Simulation summary

| Compound | Symmetry | Functional | Result |
|---|---|---|---|
| Cs2USb2S6 | C2/m | r2SCAN+rVV10 | average Bader charge of Cs 0.83 e; average Bader charge of U 2.17 e; average Bader charge of Sb 0.82 e; average Bader charge of S -0.91 e |
| SrTi2Pt2 | I4/mmm | DFT-r2SCAN | average Bader charge of Sr 1.35 e; average Bader charge of Ti 1.37 e; average Bader charge of Pt -2.05 e |
| (H3O)SO3Cl | Pnma | r2SCAN+rVV10 | average Bader charge of H 0.69 e; average Bader charge of S 3.59 e; average Bader charge of Cl -0.28 e; average Bader charge of O -1.34 e |
| CsLi2(NH2)3 | Cmcm | r2SCAN+rVV10 | average Bader charge of Cs 0.83 e; average Bader charge of Li 0.88 e; average Bader charge of N -1.41 e; average Bader charge of H 0.27 e |
| tantalum iron boride (Ta7Fe3B8) | P6/mmm | DFT-r2SCAN | average Bader charge of Ta 1.38 e; average Bader charge of Fe -0.10 e; average Bader charge of B -1.17 e |
| Rb3SmP2S8 | P21 | r2SCAN+rVV10 | average Bader charge of Rb 0.84 e; average Bader charge of Sm 1.97 e; average Bader charge of P 1.63 e; average Bader charge of S -0.97 e |
| cesium thallium magnesium bromide (Cs3Tl2MgBr9) | P-3m1 | r2SCAN+rVV10 | average Bader charge of Cs 0.87 e; average Bader charge of Tl 0.91 e; average Bader charge of Mg 1.71 e; average Bader charge of Br -0.68 e |
| CaPd3Ti4O12 | Im-3 | DFT-r2SCAN | average Bader charge of Ca 1.61 e; average Bader charge of Pd 0.97 e; average Bader charge of Ti 2.36 e; average Bader charge of O -1.16 e |